At the r2SCAN+rVV10 level, bis(ethylcyclopentadienyl)ruthenium adsorbed on clean amorphous HfO2 (1.19 nm² cell) (remark: crowded by its periodic images; one patch of a glass that a learned potential made) shows a minimum interatomic distance between C of the adsorbed molecule and Hf of the substrate surface of 2.60 Å and a net Bader charge of the adsorbed molecule of 0.08 e.